Computed values

With hybrid DFT (HSE06), we obtain for Se substituting for Cl (site 1 of 2) in KNa2YCl6 [R3] (1 in 18) a lattice constant a of 7.195 Å, a c lattice constant of 19.62 Å, a mean distance between the dopant and its 4 nearest neighbours of 3.068 Å and a relative variation of the volume per atom of 1.485 %.

With DFT (r2SCAN), we obtain for CaAgNi4 [I-4m2] a lattice constant a of 4.888 Å, a c lattice constant of 6.915 Å, a theoretical density of 7.692 g cm⁻³, an avg. NN distance rNN of 2.579 Å and an average distance between Ni and its 6 nearest neighbours of 2.444 Å.

Calculations on Ti2In [Cmcm] with DFT (r2SCAN) yield a lattice constant a of 3.128 Å, a b-axis lattice constant of 14.56 Å, a c lattice constant of 4.846 Å, a theoretical density of 6.337 g cm⁻³, an avg. NN distance rNN of 2.813 Å and a min. internuclear distance of 2.782 Å.

With r2SCAN+D3(BJ), we obtain for Sb at the Te position (Sb(Te)) in Hf3S5Te [P3m1] (1 in 4) a lattice constant a of 3.660 Å, a c lattice constant of 18.27 Å, a mean distance between the dopant and its 3 nearest neighbours of 2.947 Å and a relative variation of the volume per atom of -0.455 %.

With DFT (r2SCAN), we obtain for C at the Si position (C(Si)) in cristobalite SiO2 [P4_12_12] (1 in 16) a lattice constant a of 4.877 Å, a c lattice constant of 6.796 Å, a mean distance between the dopant and its 4 nearest neighbours of 1.391 Å and a relative variation of the volume per atom of -6.065 %.

With DFT (r2SCAN), we obtain for Ba substituting for Sr in SrZn2Al6 [P4/mmm] (1 in 4) a lattice constant a of 4.119 Å, a c lattice constant of 9.891 Å, a mean distance between the dopant and its 16 nearest neighbours of 3.426 Å and a relative variation of the volume per atom of 1.150 %.

With DFT (r2SCAN), we obtain for La at the Sr position (La(Sr)) (3-fold site) in Sr5Pd2In [Fmmm] (1 in 20) a lattice constant a of 11.81 Å, a b-axis lattice constant of 11.86 Å, a c lattice constant of 15.40 Å, a mean distance between the dopant and its 3 nearest neighbours of 3.021 Å and a relative variation of the volume per atom of -0.305 %.

With DFT (r2SCAN), we obtain for Br substituting for Cl in Rb2NbCl6 [Fm-3m] (1 in 24) a lattice constant a of 10.10 Å, a mean nearest-neighbor distance dNN of the dopant site of 2.575 Å and a relative variation of the volume per atom of 0.813 %.

Calculations on ordered InAs0.4Sb0.6 [R-3m] with DFT-PBEsol yield a lattice constant a of 4.094 Å, a c lattice constant of 52.65 Å, a theoretical density of 7.099 g cm⁻³, an avg. NN distance rNN of 2.899 Å and a min. internuclear distance of 2.828 Å.

With DFT-PBEsol, we obtain for S at the Te position (S(Te)) in Bi2O2Te [I4/mmm] (1 in 5) a lattice constant a of 3.941 Å, a c lattice constant of 12.62 Å, a mean distance between the dopant and its 22 nearest neighbours of 3.698 Å and a relative variation of the volume per atom of -1.352 %.

With DFT (r2SCAN), we obtain for P at the S position (P(S)) (site 2 of 2) in CsScS2 [R3m] (1 in 14) a lattice constant a of 3.894 Å, a c lattice constant of 23.97 Å, a mean distance between the dopant and its 3 nearest neighbours of 2.667 Å and a relative variation of the volume per atom of 0.884 %.

With DFT (r2SCAN), we obtain for Sr2Pt2Pd2P3 [I-4m2] a lattice constant a of 4.212 Å, a c lattice constant of 19.20 Å, a theoretical density of 8.495 g cm⁻³, an avg. NN distance rNN of 2.565 Å and a min. internuclear distance of 2.354 Å.